## Cr12GaSn2 (space group I4/m)
OFR2 results
remark: doubtful: it includes the strain energy of another functional's geometry
Cr4Sn–Cr4Ga mixing energy (I4/m endmembers as reference): 2.067 meV atom⁻¹

## Cr12Ga2Sn (space group I4/m)
DFT (LDA) results
remark: doubtful: it includes the strain energy of another functional's geometry
Cr4Sn–Cr4Ga mixing energy (I4/m endmembers as reference): -1.624 meV atom⁻¹